non-crystalline SiB0.491C0.264N0.132 (density 2.042 g/cm³); r2SCAN+rVV10 (remark: a learned potential made the glass); tensile modulus: 113.848 GPa; average nearest-neighbor bond length: 2.036 angstrom; energy of formation ΔEf: 0.276 eV/atom; hydrostatic pressure: -5.277 GPa
non-crystalline Zr21Si10.3Hf2O66.7; r2SCAN+rVV10 (remark: a learned potential made the glass; this method failed its lab check; its conductivities tend to be low); thermal conductivity at 100 K from Allen-Feldman theory: 0.411 W/mK; thermal conductivity at 150 K from Allen-Feldman theory: 0.572 W/mK; thermal conductivity at 200 K from Allen-Feldman theory: 0.686 W/mK; thermal conductivity at 250 K from Allen-Feldman theory: 0.766 W/mK; thermal conductivity at 400 K from Allen-Feldman theory: 0.898 W/mK; thermal conductivity at 500 K from Allen-Feldman theory: 0.940 W/mK
non-crystalline GeAsTe (atomic ratio Ge:As:Te = 31:32:37); r2SCAN+rVV10 (remark: a learned potential made the glass; this method failed its lab check; its conductivities tend to be low); Allen–Feldman (AF) thermal conductivity at T = 300 K: 0.146 W/mK; thermal diffusivity (300 K): 0.110 mm²/s
non-crystalline SiSbTeSe (atomic ratio Si:Sb:Te:Se = 19:43:10:28); r2SCAN with HSE06's shift (remark: a learned potential made the glass); index of refraction at 1550 nm: 4.191
non-crystalline Mg19Al14.7B6Si3.4O56.9; r2SCAN+rVV10 (remark: a learned potential made the glass); material density: 2.90 g/cc
amorphous La2Si2O7, Si on O's site, mean over sites; HSE06 (remark: this method failed its lab check; a learned potential made the glass); effective correlation energy U for charge state +1: -0.63 eV; effective correlation energy U for charge state 0: 1.38 eV; effective correlation energy U for charge state -1: -0.59 eV
amorphous La2Hf2O7, Nb on Hf's site; HSE06 (remark: this method failed its lab check; a learned potential made the glass); SD of the (+1/0) level above EV over sites: 0.11 eV; SD of the (0/-1) level above EV over sites: 0.27 eV
non-crystalline SiCN:H (64 at.% Si, 20 at.% C, 8 at.% N and 8 at.% H, density 2.433 g/cm³); r2SCAN+rVV10 (remark: a learned potential made the glass); harmonic specific heat at 100 K: 0.233 J g⁻¹ K⁻¹; harmonic specific heat at 150 K: 0.406 J g⁻¹ K⁻¹; harmonic specific heat at 200 K: 0.551 J g⁻¹ K⁻¹; harmonic specific heat at 250 K: 0.666 J g⁻¹ K⁻¹; harmonic specific heat at 300 K: 0.756 J g⁻¹ K⁻¹; harmonic specific heat at 400 K: 0.879 J g⁻¹ K⁻¹
non-crystalline Zr24.7Hf6.7Si2O66.7; r2SCAN+rVV10 (remark: a learned potential made the glass); material density: 6.13 g/cc
non-crystalline Ti28Ta4.6O67.4; r2SCAN+rVV10 (remark: a learned potential made the glass); Cahill-Pohl lower limit to the thermal conductivity at 300 K: 1.1 W/mK; Cahill–Pohl κ_min in the high-temperature limit: 1.4 W/mK; compressional wave velocity: 6.07 km/s; vT: 3.22 km/s
amorphous Ga2O3, Mg on Ga's site, mean over sites; r2SCAN (remark: the same calculation in HSE06 failed its lab check; a learned potential made the glass); transition level ε(−1/0) measured from the VBM: 0.30 eV
non-crystalline Ti20.5Zr8.5Al5.1O65.8; r2SCAN+rVV10 (remark: a learned potential made the glass; this method failed its lab check; its conductivities tend to be low); Allen–Feldman (AF) thermal conductivity at T = 300 K: 1.16 W/mK; thermal diffusivity (300 K): 0.441 mm²/s